r²SCAN molecular dynamics predicts that one impact of a neutral 5 eV H atom on monolayer of WS2 (incident along the normal, on a line that passes 0.49 Å from S at the top and 1.42 Å from W 1.6 Å below the top, slab at 0 K) (remark: one trajectory, not a mean) has a H projectile depth at deepest penetration (from the topmost host atom, positive downward) of -0.77 angstrom, a minimum over time of the distance from the projectile to the nearest S atom of 0.99 angstrom, a minimum over time of the distance from the projectile to the nearest W atom of 2.64 angstrom, a max. recoil energy (target S atoms) of 0.31 eV and a max. recoil energy (target W atoms) of 0.05 eV.